Computed values

[r²SCAN ΔSCF on r²SCAN+rVV10 geometries] clean Mo(110), C atom (bonded to 3 H and Si; one of 3 alike) of intact adsorbed SiMe3(NEt2), 0.89 nm⁻² coverage (remark: not checked against measurements): core-level C 1s binding-energy shift (relative to C bonded to 3 H and Si in gaseous SiMe3(NEt2), after adding the adsorbate-free surface's work function) = -0.64 eV, initial-state part of the C 1s shift (relative to C bonded to 3 H and Si in gaseous SiMe3(NEt2), after adding the adsorbate-free surface's work function) = 1.66 eV, final-state (screening) part of the C 1s shift (relative to C bonded to 3 H and Si in gaseous SiMe3(NEt2), after adding the adsorbate-free surface's work function) = -2.30 eV
[HSE06 ΔSCF on r²SCAN+rVV10 geometries] bare alpha-Al2O3 (0001), C atom (bonded to H and 2 C; one of 5 alike) of intact adsorbed benzene, 0.73 nm⁻² coverage (remark: not checked against measurements): core-level C 1s binding-energy shift (relative to C bonded to H and 2 C in gaseous C6H6) = 0.12 eV
[RPBE ΔSCF on r²SCAN+rVV10 geometries] Ir(111)-(2×2)-O (θ = 1/4, fcc sites), C atom (in C4H10Al; bonded to 2 H, C and Al) of reacted AlEt3 (split into C4H10Al (on Ir and O) and C2H5 (on O)), 0.98 nm⁻² coverage (remark: not checked against measurements; other products may be lower): core-level C 1s binding-energy shift (relative to C bonded to 2 H, C and Al in gaseous AlEt3, after adding the adsorbate-free surface's work function) = -0.67 eV
[HSE06 ΔSCF on r²SCAN+rVV10 geometries] OH-terminated m-HfO2(-111) (terminal OH: 2.3 nm⁻², bridging OH: 2.3 nm⁻²), C atom (bonded to H and 2 N; C-N 1.33 to 1.34 Å) of intact adsorbed 1,2,4-triazole, 0.76 nm⁻² coverage (remark: not checked against measurements): core-level C 1s binding-energy shift (relative to C bonded to H and 2 N in gaseous triazole, 1.32 and 1.36 Å from its heavy neighbours) = -0.44 eV
[PBEsol ΔSCF on r²SCAN+rVV10 geometries] H-terminated Si(100)-(2×1) (one H per dimer atom), C atom (in C7H10Ru; bonded to 3 H and C) of the adsorbed product of the step Si-H* + Ru(EtCp)(dmpd) → Si-Ru(EtCp)* + Hdmpd (dmpd = 2,4-dimethylpentadienyl), 0.85 nm⁻² coverage (remark: not checked against measurements; the product may have lower forms): core-level C 1s binding-energy shift (relative to C bonded to 3 H and C in gaseous Ru(EtCp)(dmpd), 1.52 Å from its heavy neighbour) = -0.62 eV
[r²SCAN ΔSCF on r²SCAN+rVV10 geometries] dried amorphous SiO2, with strained, exposed Si and 1.4 free OH per nm², C atom (in C9H24N3Zr; bonded to 2 H, N and C; C-N 1.45 Å, C-C 1.53 Å; one of 2 alike) of reacted Zr(NEtMe)4 (split into C9H24N3Zr (on O and Si) and C3H8N (on Si)), coverage 0.69 per nm² (remark: not checked against measurements; one small patch, and a learned potential made the glass; the surface is metastable, as it has a lower form; other products may be lower): core-level C 1s binding-energy shift (relative to C bonded to 2 H, N and C in gaseous Zr(NEtMe)4) = 0.39 eV, initial-state part of the C 1s shift (relative to C bonded to 2 H, N and C in gaseous Zr(NEtMe)4) = 1.06 eV, final-state (screening) part of the C 1s shift (relative to C bonded to 2 H, N and C in gaseous Zr(NEtMe)4) = -0.67 eV
[r²SCAN ΔSCF on r²SCAN+rVV10 geometries] clean W(110), C atom (in C2H5; bonded to 2 H and C, and to 3 W of the surface) of reacted GaEt3 (split into C4H10Ga (on W) and C2H5 (on W)), 0.88 nm⁻² coverage (remark: not checked against measurements; other products may be lower): core-level C 1s binding-energy shift (relative to C bonded to 2 H, C and Ga in gaseous GaEt3, after adding the adsorbate-free surface's work function) = 0.42 eV, initial-state part of the C 1s shift (relative to C bonded to 2 H, C and Ga in gaseous GaEt3, after adding the adsorbate-free surface's work function) = 3.36 eV, final-state (screening) part of the C 1s shift (relative to C bonded to 2 H, C and Ga in gaseous GaEt3, after adding the adsorbate-free surface's work function) = -2.94 eV
[r²SCAN ΔSCF on r²SCAN+rVV10 geometries] clean Ru(0001), C atom (in C14H17Ru; bonded to H, 2 C and Ru, and to 2 Ru of the surface) of the adsorbed product of the step Ru(EtCp)2 → C14H17Ru* + H* (Ru(EtCp)2 dissociates at a C-H bond of an ethyl's CH3), 0.99 nm⁻² coverage (remark: not checked against measurements; the product may have lower forms): C 1s chemical shift ΔE_b against C with H, 2 C and Ru neighbours (the heavy ones at 1.43, 1.43 and 2.18 Å) in Ru(EtCp)2 vapour, corrected by adding the work function of the adsorbate-free substrate = 0.74 eV, initial-state part of the C 1s shift (relative to C bonded to H, 2 C and Ru in gaseous Ru(EtCp)2, 1.43, 1.43 and 2.18 Å from its heavy neighbours, after adding the adsorbate-free surface's work function) = 3.04 eV, final-state (screening) part of the C 1s shift (relative to C bonded to H, 2 C and Ru in gaseous Ru(EtCp)2, 1.43, 1.43 and 2.18 Å from its heavy neighbours, after adding the adsorbate-free surface's work function) = -2.30 eV
[HSE06 ΔSCF on r²SCAN+rVV10 geometries] clean amorphous InGaZnO4, C atom (bonded to 2 C and 2 Co) of intact adsorbed dicobalt hexacarbonyl tert-butylacetylene, 0.86 nm⁻² coverage (remark: not checked against measurements; one small patch, and a learned potential made the glass): core-level C 1s binding-energy shift (relative to C bonded to 2 C and 2 Co in gaseous CCTBA) = -0.01 eV
[PBEsol ΔSCF on r²SCAN+rVV10 geometries] bare RuAl(110), C atom (bonded to O and 2 C, and to Ru of the surface) of intact adsorbed acetone, coverage 1.00 per nm² (remark: not checked against measurements): core-level C 1s binding-energy shift (relative to C bonded to O and 2 C in gaseous acetone, after adding the adsorbate-free surface's work function) = -3.37 eV
[PBEsol ΔSCF on r²SCAN+rVV10 geometries] clean Ta(110), C atom (in C2H5S; bonded to 2 H, C and S) of reacted EtSH (split into C2H5S (on Ta) and H (on Ta)), 0.81 nm⁻² coverage (remark: not checked against measurements; other products may be lower): core-level C 1s binding-energy shift (relative to C bonded to 2 H, C and S in gaseous EtSH, after adding the adsorbate-free surface's work function) = -1.65 eV
[RPBE ΔSCF on r²SCAN+rVV10 geometries] bare Rh(111), C atom (bonded to 3 H and Al, and to Rh of the surface) of intact adsorbed AlMe2(OiPr), coverage 1.01 per nm² (remark: not checked against measurements; partly dissociated, with a bond stretched by over 18%; at best metastable, as a reacted form is lower): C 1s XPS chemical shift from C bound to 3 H and one Al in gas-phase (CH3)2AlOCH(CH3)2, with the work function of the surface before adsorption added = -0.97 eV
[PBEsol ΔSCF on r²SCAN+rVV10 geometries] H-terminated Ge(100)-(2×1) (one H per dimer atom), C atom (in C9H24HfN3; bonded to 3 H and C; one of 3 alike) of the adsorbed product of the step Ge-H* + Hf(NEtMe)4 → Ge-Hf(NEtMe)3* + HNEtMe, 0.78 nm⁻² coverage (remark: not checked against measurements; the product may have lower forms): C 1s binding energy shift relative to C bonded to 3 H and one C in gas-phase Hf(NEtMe)4 = -0.19 eV
[r²SCAN ΔSCF] 4H-SiC, C-on-Si antisite defect adjacent to an O-on-C substitution, 4H polytype, charge 0, on the Si site with 4 C at 1.88 to 1.89 Å and the C site with 4 Si at 1.88 to 1.90 Å, atom: C with 3 C at 1.60 to 1.61 Å, part of the defect (remark: such values missed their lab check): C 1s XPS chemical shift vs. the mean of all carbon sites in the defect-free crystal = 1.04 eV, initial-state contribution to the C 1s core-level shift relative to the average over C sites in the perfect crystal = 1.68 eV, screening contribution to the C 1s binding-energy shift vs. the carbon site average in the pristine crystal = -0.64 eV
[r²SCAN ΔSCF] baddeleyite (ZrO2), C-on-O substitution adjacent to a Ge-on-Zr substitution, charge -2, on the O site with 4 Zr at 2.15 to 2.27 Å, atom: C with 1 Ge at 1.90 Å and 3 Zr at 2.24 to 2.31 Å, part of the defect (remark: such values missed their lab check; less sure, as charge may have moved towards the hole): ΔE_B(C 1s) relative to C_i (q = +4) = -11.06 eV, core-hole screening contribution to the C 1s binding-energy shift with respect to the carbon interstitial with charge +4 = -1.66 eV
[HSE06 ΔSCF on r²SCAN+rVV10 geometries] pristine β-Si3N4(0001), C atom (bonded to 3 H and Al) of intact adsorbed AlMe2Cl, 0.67 nm⁻² coverage (remark: not checked against measurements; the surface is metastable, as it has a lower form; at best metastable, as a reacted form is lower): C 1s photoelectron binding-energy shift ΔE_b, taking C bonded to 3 H and Al in gaseous AlCl(CH3)2 as zero = 0.25 eV